crystal & symmetry & system & method & remark & result \\
\hline
the gas-phase ligand exchange SiBr4 + Al(CH3)2Cl → SiBr3Cl + Al(CH3)2Br & - & - & ωB97X-D3(BJ) & - & length of the reacting Si–Br bond in the first reactant 2.18 Å; Si–Br Mayer bond order in the first reactant (reacting bond) 1.26; Hirshfeld atomic charge on silicon in reactant 1 0.25 e; separation between the Al and Cl atoms of the second reactant's reacting bond 2.11 Å; second-reactant Mayer bond order for the Al–Cl bond that undergoes reaction 1.14; q(Al) (Hirshfeld, second reactant) 0.58 e \\
CH2CH(CH)O on Mo(321) & - & - & rev-vdW-DF2 & - & nearest surface Mo distance from adsorbate C 2.23 Å; nearest surface Mo distance from adsorbate O 2.10 Å; max. C-H bond length (adsorbate) 1.12 Å; longest C-C bond length in the adsorbate 1.54 Å; d(C–O) in the adsorbate 1.47 Å \\
clean Co(0001) & - & reaction MoO2Br2 → MoOBr2* + O*, 0.84 nm² supercell & optB88-vdW//r2SCAN+rVV10 & r2SCAN+rVV10 missed its lab check on barriers; from a constrained structure, not a true saddle & saddle-point energy relative to the isolated reactants -1.95 eV \\
polar orthorhombic ZrO2 (space group 29) with cation-site Er at 6.25% and compensating O vacancies on 1.56% of the O sublattice & - & 0 GPa, one Zr30Er2O63 quasirandom supercell, spatially uniform +P to −P switching, tetragonal pathway & r2SCAN+rVV10 & 4f levels left out & volume per cation at the transition state 34.20 Å^3; calculated electronic band gap (at the transition state) 4.1 eV \\
a-InGaZnO4 & - & O atom (bonded to 1 In, 1 Ga and 2 Zn; 3.36 Å from the defect) at interstitial H (charge +1; as a hydroxyl; nearest metals Ga at 2.4 Å, Ga at 2.5 Å, Zn at 2.7 Å, Ga at 3.0 Å and Ga at 3.1 Å) & HSE06 on r2SCAN geometries & such values missed their lab check; a learned potential made the glass & ¹⁷O NMR quadrupolar coupling parameter C_Q -1.70 MHz \\
gaseous GeH3(OMe)⁻ & - & doublet, anion of: methoxygermane & ωB97X-D3(BJ) & the ion is at best metastable & zero-point energy E_ZP 1.642 eV \\
AlN (aluminum nitride) & P63mc & 1/6⟨2-203⟩ Frank–Shockley partial, (0001) stacking fault bounded by 1/6⟨2-203⟩ partials running along ⟨11-20⟩, minimum-energy core found, arrayed dipoles with a core-to-core spacing of 16 Å & r2SCAN & not checked against measurements & shortest Al-N bond length at the N core 1.77 Å; largest Al–N bond distance at the N core 2.10 Å; length of the N-N bond at the N dislocation core 1.58 Å \\
gaseous AlCl2(Me-amd) & - & Me-amd: N,N'-dimethylacetamidinato & PBE0-D3(BJ) & - & d(Al-Cl), centre to ligand 2.108 Å; shortest centre–ligand Al–N bond length 1.894 Å; maximum Al-N distance between the central atom and its ligands 1.897 Å; partial charge on the central Al from IAO population analysis 1.09 e; Q_Bader of the central Al 2.46 e \\
pristine TiN(100) & - & reaction Hf(NEtMe)4 → C12H31HfN4* + H* (by C-H scission, with the H going to the surface's N; Hf(NEtMe)4 = tetrakis(ethylmethylamido)hafnium), surface cell area 1.16 nm², p = 10 Pa & transition-state theory on optB88-vdW//r2SCAN+rVV10 & r2SCAN+rVV10 missed its lab check on sticking probabilities; crowded by its periodic images; with estimated vibrations & log k (base 10, k in s⁻¹) for the surface reaction from the adsorbed state at 250 °C 1.3 \\
O-deficient Si-doped monoclinic Hf0.5Zr0.5O2 (P21/c), 3.12% of cations replaced by Si and 1.56% of O sites vacant without charge compensation & - & fully relaxed, single Zr16Hf15SiO63 SQS & r2SCAN+rVV10 & not checked against measurements & shortest pseudocubic lattice parameter 5.090 Å; intermediate axis length of the pseudocubic unit cell 5.184 Å; longest pseudocubic lattice parameter 5.284 Å \\
the gas-phase reaction Ti(NMe2)3(OAc) → Ti(NMe2)3 + OAc & - & - & a collision-limit estimate on ωB97M(2)//PBE0-D3(BJ) & not checked against measurements & upper bound on log10(k∞/s⁻¹) at 200 °C -35.1; upper bound on log10(k∞/s⁻¹) at 300 °C -25.5; upper bound on log10(k∞/s⁻¹) at 400 °C -18.7 \\
gas-phase reaction CH3NCO → CH3N + CO & - & - & a collision-limit estimate on r2SCAN-D4//PBE0-D3(BJ) with Lindemann falloff & not checked against measurements; the products need a change of spin & upper-limit log10 k (k in s⁻¹) at 300 °C with 100 Pa of N2 as bath gas -13.8 \\
Cu2O(100) with 5.6 bridging OH per nm² (a model of copper's native oxide), carrying the product of Ru(EtCp)2 → C14H17Ru* + H* (by C-H scission, and then H2O leaves to the gas, taking the surface's OH with it) & - & H2 adsorbed, surface cell area 1.43 nm², p = 10 Pa & transition-state theory on rev-vdW-DF2//r2SCAN+rVV10 & not checked against measurements; the precursor's own reaction is doubtful; the reference surface relaxed to a lower form & base-10 logarithm of the equilibrium fractional coverage of the intact adsorbate at 250 °C, without reactions -7.8 \\
gas-phase reaction Mg(NEt2)2 + H2O → Mg(NEt2)(OH) + HNEt2 & - & - & ωB97M-V//PBE0-D3(BJ) & not checked against measurements & reaction enthalpy at 298 K -55.2 kJ/mol; reaction Gibbs free energy at 298 K and 1 bar -69 kJ/mol; reaction Gibbs free energy at 500 K and 1 bar -80 kJ/mol; reaction Gibbs free energy at 700 K and 1 bar -92 kJ/mol \\
perovskite SrTiO3 with 4 Sr replaced by Y and 4 Ti by Al in a supercell of 8 formula units & - & space group P1, single quasi-random configuration, relaxed stress-free cell, referred to pseudocubic axes a ≤ b ≤ c & PBEsol on r2SCAN+rVV10 geometries & this method missed its lab check & electronic dielectric constant along a 5.17; ion-clamped dielectric constant along b 5.18; high-frequency dielectric constant along c 5.08 \\
oxygen vacancy (V_O) in amorphous indium gallium zinc oxide with In:Ga:Zn = 10:1:1 & - & number of atoms: 177, sample index: 4 & r2SCAN + transition-state theory & a learned potential made the glass; not checked against measurements; a lower path may be missing & activation energy for defect diffusion (charge +2, 100–400 °C) 1.13 eV; log10 of the diffusion prefactor in cm²/s (charge +2, 100 to 400 °C) -2.8 \\
near-interfacial V_O defect with one F atom added, a-Al2O3 on a-In3GaZn2O8 & - & depth in a-Al2O3 = 0.4 Å, relative to interface 1 & HSE06 & one site in one model & net spin magnetic moment in charge state +1 0.00 Bohr magnetons; length of the shortest bond formed by the F atom, with Al, charge state +1 1.737 Å; IAO atomic charge of F for the defect in charge state +1 -0.54 e \\
Zr3O & R32 & r2SCAN-relaxed structure & PBEsol & - & ⟨v_F⟩ 2.35 ×10⁵ m/s \\
ML NbOCl2 (structure type: NbOI2) & - & at +2% strain along the metal-oxygen chain axis with the other axis held, relaxed from a polar start & PBEsol & not checked against measurements & 2D stress along the metal-oxygen chain axis (positive if tensile) 1.85 N/m; 2D stress along the halogen-bridged axis (positive if tensile) 0.12 N/m \\
m-ZrO2 (111) slab in vacuum (P21/c, 5 cation layers) & - & surface loading of 1 NH3 for every 49 Å² of each face & r2SCAN+rVV10 & not checked against measurements & average net cation charge from Bader analysis in cation layer 1 from the surface, mean of both surfaces 2.64 e; average net cation charge from Bader analysis in cation layer 2 from the surface, mean of both surfaces 2.67 e; average net cation charge from Bader analysis in cation layer 3 from the surface, mean of both surfaces 2.67 e \\
silicon (100) surface (2×1) whose dimers each carry one hydrogen atom and one OH group, with all the groups on the same side of the row & - & O atom (in C3H6O2; bonded to H and C) of reacted EtCOOH (inserted into a surface Si-Si bond), at a coverage of 0.85/nm² & r2SCAN ΔSCF on r2SCAN+rVV10 geometries & not checked against measurements; other products may be lower & core-level O 1s binding-energy shift (relative to O bonded to H and C in gaseous EtCOOH) -2.83 eV; initial-state part of the O 1s shift (relative to O bonded to H and C in gaseous EtCOOH) -0.39 eV; final-state (screening) part of the O 1s shift (relative to O bonded to H and C in gaseous EtCOOH) -2.44 eV \\
the reaction BF* → B* + F* on Rh(211) & - & - & harmonic transition-state theory on RPBE//rev-vdW-DF2 & - & log10 k_fwd (s⁻¹) at 200 °C -4.8; log10 k_fwd (s⁻¹) at 300 °C -1.7; log10 k_fwd (s⁻¹) at 400 °C 0.5; log10 of the site-normalized backward rate constant in s⁻¹ at unit coverages, 300 °C 5.6 \\
a stack of monoclinic HfO2(001) between TaN(001) electrodes & - & - & PBEsol & one small model of the interface & Bader charge transfer to the electrode per interface area, in electrons gained -1.42 per nm² \\
a-Si3N4 with 4.3 NH2/nm² and 4.3 NH/nm² & - & reaction N-H* + MoO2Cl2 → N-MoO2Cl* + HCl at a full inhibitor layer of benzenethiol (bound by PhSH + NH2* → C6H5S* + NH3; 3.4 per nm²), surface cell area 1.16 nm², p = 10 Pa & transition-state theory on rev-vdW-DF2//r2SCAN+rVV10 & not checked against measurements; its edge-sharing tetrahedra may be unusually reactive; one patch of a glass that a learned potential made; the slab has a lower form; with estimated vibrations & Arrhenius activation energy E_a with the adsorbed state as initial state, T = 400 °C 1.34 eV; log k (base 10, k in s⁻¹) for the surface reaction from the adsorbed state at 400 °C 3.2; log10 of the reverse rate constant in s⁻¹ at 400 °C 9.7; log10 of the fraction of impinging molecules that react at 400 °C -11.4 \\
gaseous TaF(OH) & - & name: fluoro(hydroxo)tantalum & B2GP-PLYP-D3(BJ)//ωB97X-D3(BJ) & not checked against measurements; a ground state's spin is unsure & vertical ionization potential 7.58 eV; first adiabatic ionization energy 7.29 eV; vertical first electron affinity 0.98 eV; adiabatic electron affinity (EA_a) 1.00 eV; negative-ion vertical detachment energy 1.03 eV \\
gaseous EtSH & - & name: ethanethiol & ωB97M-V//ωB97X-D3(BJ) & - & energy change of the cation on relaxation from the neutral geometry -0.05 eV \\
alpha-quartz silicon dioxide & - & carbon–gallium defect pair (C_Si–Ga_Si), charge -1, atom: C with 4 O at 1.33 to 1.43 Å, part of the defect & PBEsol ΔSCF on r2SCAN geometries & such values missed their lab check & C 1s core-level shift with respect to C_Si in the 0 charge state -1.52 eV \\
N at the Σ9 (221)[1-10] symmetric tilt grain boundary in fcc Ir & - & 1.13 solute atoms per nm² & r2SCAN & this method missed its lab check & solute segregation energy from its most stable site in bulk Ir to the most favourable segregation site (negative for exothermic segregation) -1.14 eV \\
aqueous cleavage of the Si-O bond of Si(CH2Cl)(OH)2-OSiH3 (a cluster model of a low-k film or a silane's monolayer) by acid hydrolysis with H3O⁺ & - & 3 added explicit waters, c(etchant) = 1 mol/L, along the associative path & LC-ωPBE-D3(BJ)/SMD//B3LYP-D4 & this method missed its lab check; probably too high, as the hydronium must stay beside the bond & Δ‡G at 25 °C (greatest increase from the reactants or any preceding local minimum) 93.6 kJ/mol; per-bond log10 TST rate (rate in s⁻¹) for 1 M etchant at T = 25 °C -3.6 \\
amorphous GaZnO_x (Ga/Zn = 1/2) & - & O atom (neighbours Ga at 1.84 Å (which has 3 O), Zn at 1.88 Å (4 O), Zn at 1.88 Å (4 O); 3.22 Å from the defect) at an O vacancy holding one H (charge 0; as H on metal; the missing O was bonded to 3 Ga; nearest metals Ga at 1.7 Å, Ga at 1.9 Å, Ga at 2.1 Å, Zn at 2.6 Å and Zn at 3.4 Å) & LAK on r2SCAN geometries & a learned potential made the glass; it may ionize in a larger cell; this form is never the stable one in HSE06 & local s spin magnetization inside the PAW sphere 0.006 electrons; n_p↑ − n_p↓ within the atomic PAW sphere 0.058 electrons \\
gas-phase reaction Te(tBu)2 + NH3 → Te(tBu)(NH2) + isobutane & - & - & ωB97M(2)//PBE0-D3(BJ) & not checked against measurements & reaction enthalpy at 298 K 12.7 kJ/mol \\
TiSi (titanium monosilicide) & Pnma & free-standing (001) nanofilm (thickness 1.25 nm), film of 20 atomic layers at 300 K, two Si/Ti surface layers, each 1.13 Å from the adjacent Si/Ti layer as cleaved, current flow parallel to [100] & r2SCAN & not checked against measurements & width-normalized ballistic conductance 3.56 G₀/nm; area-specific ballistic conductance G_bal/A 0.221 ×10¹⁵ S/m²; ballistic conductance per unit area normalised by its bulk value 0.926; bulk-normalized conductivity (CRTA, same τ as bulk) 0.410 \\